First-principles data

- amorphous InGaZnO4 of low density (5.24 g/cm³), In atom (neighbours O at 2.08, 2.12 and 2.14 Å; nearest metal Zn at 3.08 Å; 2.92 Å from the defect) with the most spin in its sphere at an O vacancy holding one H (charge 0; as H on metal; the missing O was bonded to 2 Ga and 1 Zn; nearest metals Ga at 1.8 Å, Ga at 1.8 Å, In at 3.0 Å, Zn at 3.1 Å and Zn at 4.0 Å): LAK on r2SCAN geometries (remark: a learned potential made the glass; this form is never the stable one in HSE06) s-like net spin within the atom's PAW radius 0.231 electrons, p-projected spin density integrated over the atomic PAW sphere 0.106 electrons, d spin density integrated over the atom's PAW sphere -0.011 electrons